Simulation summary

Task: estimate the r2SCAN+rVV10 result for Bi8Te3 (No. 166).
Answer: fraction of incident sunlight absorbed by an opaque specimen 33 %, luminous transmittance T_lum for a 10 nm thin film 7 %, width of the hyperbolic region 0.00 eV and average imaginary part of the interband relative permittivity (800–2500 nm) 43

Task: estimate the r2SCAN+rVV10 result for HgGeSb2 (I-42d).
Answer: fraction of incident sunlight absorbed by an opaque specimen 53 %, luminous transmittance T_lum for a 10 nm thin film 28 %, width of the hyperbolic region 0.00 eV and average imaginary part of the interband relative permittivity (800–2500 nm) 19

Task: estimate the r2SCAN+rVV10 result for In2BaSb2 (No. 194).
Answer: fraction of incident sunlight absorbed by an opaque specimen 57 %, luminous transmittance T_lum for a 10 nm thin film 24 %, width of the hyperbolic region 0.00 eV and average imaginary part of the interband relative permittivity (800–2500 nm) 2.2

Q: What does r2SCAN+rVV10 give for In5AgTe8 (No. 216)?
A: The fraction of incident sunlight absorbed by an opaque specimen is 65 %, the luminous transmittance T_lum for a 10 nm thin film is 43 % and the average imaginary part of the interband relative permittivity (800–2500 nm) is 3.1.

Q: What does r2SCAN give for Sc4GaCBi (No. 63)?
A: The fraction of incident sunlight absorbed by an opaque specimen is 52 %, the luminous transmittance T_lum for a 10 nm thin film is 33 %, the width of the hyperbolic region is 0.00 eV and the average imaginary part of the interband relative permittivity (800–2500 nm) is 24.

Task: estimate the r2SCAN result for Mo3Al8 (C2/m).
Answer: fraction of incident sunlight absorbed by an opaque specimen 52 %, luminous transmittance T_lum for a 10 nm thin film 19 %, width of the hyperbolic region 0.00 eV and average imaginary part of the interband relative permittivity (800–2500 nm) 8.5

Task: estimate the r2SCAN result for NbCoAl (P-62m).
Answer: fraction of incident sunlight absorbed by an opaque specimen 42 %, luminous transmittance T_lum for a 10 nm thin film 14 %, width of the hyperbolic region 0.00 eV and average imaginary part of the interband relative permittivity (800–2500 nm) 30

Q: What does r2SCAN give for Os3BaCs2O12 (No. 166)?
A: The fraction of incident sunlight absorbed by an opaque specimen is 74 %, the luminous transmittance T_lum for a 10 nm thin film is 86 %, the width of the hyperbolic region is 0.63 eV and the average imaginary part of the interband relative permittivity (800–2500 nm) is 3.1.

Q: What does r2SCAN+rVV10 give for YLa3As4 (No. 65)?
A: The fraction of incident sunlight absorbed by an opaque specimen is 64 %, the luminous transmittance T_lum for a 10 nm thin film is 45 %, the width of the hyperbolic region is 0.00 eV and the average imaginary part of the interband relative permittivity (800–2500 nm) is 9.1.

Task: estimate the r2SCAN+rVV10 result for Sn4TeSe3 (No. 6).
Answer: fraction of incident sunlight absorbed by an opaque specimen 40 %, luminous transmittance T_lum for a 10 nm thin film 10 %, width of the hyperbolic region 0.00 eV and average imaginary part of the interband relative permittivity (800–2500 nm) 21

Q: What does r2SCAN give for SnVNbTi (No. 216)?
A: The fraction of incident sunlight absorbed by an opaque specimen is 46 %, the luminous transmittance T_lum for a 10 nm thin film is 18 % and the average imaginary part of the interband relative permittivity (800–2500 nm) is 31.

Task: estimate the r2SCAN result for CmCuZnP2 (No. 156).
Answer: fraction of incident sunlight absorbed by an opaque specimen 57 %, luminous transmittance T_lum for a 10 nm thin film 30 %, width of the hyperbolic region 0.00 eV and average imaginary part of the interband relative permittivity (800–2500 nm) 6.4

Task: estimate the r2SCAN result for TaNiB (Pnma).
Answer: fraction of incident sunlight absorbed by an opaque specimen 43 %, luminous transmittance T_lum for a 10 nm thin film 19 %, width of the hyperbolic region 0.00 eV and average imaginary part of the interband relative permittivity (800–2500 nm) 40

Q: What does r2SCAN give for Hf2Se3 (P21/m)?
A: The fraction of incident sunlight absorbed by an opaque specimen is 60 %, the luminous transmittance T_lum for a 10 nm thin film is 65 %, the width of the hyperbolic region is 0.00 eV and the average imaginary part of the interband relative permittivity (800–2500 nm) is 25.

Task: estimate the r2SCAN result for Al4NbY (No. 216).
Answer: fraction of incident sunlight absorbed by an opaque specimen 44 %, luminous transmittance T_lum for a 10 nm thin film 15 % and average imaginary part of the interband relative permittivity (800–2500 nm) 31

Q: What does r2SCAN give for AlCoTi (No. 194)?
A: The fraction of incident sunlight absorbed by an opaque specimen is 45 %, the luminous transmittance T_lum for a 10 nm thin film is 16 %, the width of the hyperbolic region is 0.00 eV and the average imaginary part of the interband relative permittivity (800–2500 nm) is 29.

Q: What does r2SCAN+rVV10 give for AuBaP (No. 194)?
A: The fraction of incident sunlight absorbed by an opaque specimen is 63 %, the luminous transmittance T_lum for a 10 nm thin film is 30 %, the width of the hyperbolic region is 0.00 eV and the average imaginary part of the interband relative permittivity (800–2500 nm) is 9.1.

Q: What does r2SCAN give for CrN (No. 109)?
A: The fraction of incident sunlight absorbed by an opaque specimen is 46 %, the luminous transmittance T_lum for a 10 nm thin film is 23 % and the average imaginary part of the interband relative permittivity (800–2500 nm) is 44.

Q: What does r2SCAN give for monoclinic SnCu2S3?
A: The fraction of incident sunlight absorbed by an opaque specimen is 70 %, the luminous transmittance T_lum for a 10 nm thin film is 60 %, the width of the hyperbolic region is 0.00 eV and the average imaginary part of the interband relative permittivity (800–2500 nm) is 6.7.

Q: What does r2SCAN+rVV10 give for In2Te3 (C2/m)?
A: The fraction of incident sunlight absorbed by an opaque specimen is 60 %, the luminous transmittance T_lum for a 10 nm thin film is 31 %, the width of the hyperbolic region is 0.00 eV and the average imaginary part of the interband relative permittivity (800–2500 nm) is 6.0.

Task: estimate the r2SCAN result for Sr3Ga2Ge4 (C2/m).
Answer: fraction of incident sunlight absorbed by an opaque specimen 51 %, luminous transmittance T_lum for a 10 nm thin film 21 %, width of the hyperbolic region 0.00 eV and average imaginary part of the interband relative permittivity (800–2500 nm) 14

Q: What does r2SCAN+rVV10 give for Au2SrTe2 (No. 164)?
A: The fraction of incident sunlight absorbed by an opaque specimen is 66 %, the luminous transmittance T_lum for a 10 nm thin film is 42 %, the width of the hyperbolic region is 0.00 eV and the average imaginary part of the interband relative permittivity (800–2500 nm) is 7.7.

Q: What does r2SCAN give for Al5Ba5Sb (No. 187)?
A: The fraction of incident sunlight absorbed by an opaque specimen is 49 %, the luminous transmittance T_lum for a 10 nm thin film is 28 %, the width of the hyperbolic region is 0.00 eV and the average imaginary part of the interband relative permittivity (800–2500 nm) is 23.

Task: estimate the r2SCAN+rVV10 result for CuInZrTeSe2 (Cmcm).
Answer: fraction of incident sunlight absorbed by an opaque specimen 58 %, luminous transmittance T_lum for a 10 nm thin film 30 %, width of the hyperbolic region 0.00 eV and average imaginary part of the interband relative permittivity (800–2500 nm) 4.7

Q: What does r2SCAN give for SnGeS2 (Pmm2)?
A: The fraction of incident sunlight absorbed by an opaque specimen is 53 %, the luminous transmittance T_lum for a 10 nm thin film is 19 %, the width of the hyperbolic region is 0.00 eV and the average imaginary part of the interband relative permittivity (800–2500 nm) is 7.9.

Q: What does r2SCAN give for Sr2SiN2 (No. 64)?
A: The fraction of incident sunlight absorbed by an opaque specimen is 72 %, the luminous transmittance T_lum for a 10 nm thin film is 76 %, the width of the hyperbolic region is 1.15 eV and the average imaginary part of the interband relative permittivity (800–2500 nm) is 1.5.

Q: What does r2SCAN+rVV10 give for AgBa2Sb (No. 38)?
A: The fraction of incident sunlight absorbed by an opaque specimen is 62 %, the luminous transmittance T_lum for a 10 nm thin film is 45 %, the width of the hyperbolic region is 0.00 eV and the average imaginary part of the interband relative permittivity (800–2500 nm) is 10.

Q: What does r2SCAN give for Cd2OSe (No. 36)?
A: The fraction of incident sunlight absorbed by an opaque specimen is 77 %, the luminous transmittance T_lum for a 10 nm thin film is 73 %, the width of the hyperbolic region is 0.00 eV and the average imaginary part of the interband relative permittivity (800–2500 nm) is 1.5.

Task: estimate the r2SCAN+rVV10 result for Ba3Ga2As4 (C2/m).
Answer: fraction of incident sunlight absorbed by an opaque specimen 64 %, luminous transmittance T_lum for a 10 nm thin film 38 %, width of the hyperbolic region 0.00 eV and average imaginary part of the interband relative permittivity (800–2500 nm) 2.0

Task: estimate the r2SCAN result for Ba9Ge3N2 (No. 164).
Answer: fraction of incident sunlight absorbed by an opaque specimen 58 %, luminous transmittance T_lum for a 10 nm thin film 28 %, width of the hyperbolic region 0.00 eV and average imaginary part of the interband relative permittivity (800–2500 nm) 11

Task: estimate the r2SCAN result for VCrMnAl (F-43m).
Answer: fraction of incident sunlight absorbed by an opaque specimen 47 %, luminous transmittance T_lum for a 10 nm thin film 23 % and average imaginary part of the interband relative permittivity (800–2500 nm) 32

Q: What does r2SCAN give for SnCu2O3 (No. 44)?
A: The fraction of incident sunlight absorbed by an opaque specimen is 74 %, the luminous transmittance T_lum for a 10 nm thin film is 66 %, the width of the hyperbolic region is 0.00 eV and the average imaginary part of the interband relative permittivity (800–2500 nm) is 8.7.